compound & symmetry & case & method & near-Fermi-level density of states (DOS, window half-width ≈ 0.4 eV) [states/eV per atom] \\
\hline
BaPdSi3 & I4mm, No. 107 & bismuth replacing silicon (5-fold site), 1 out of 15 & r2SCAN+SOC & 0.320 \\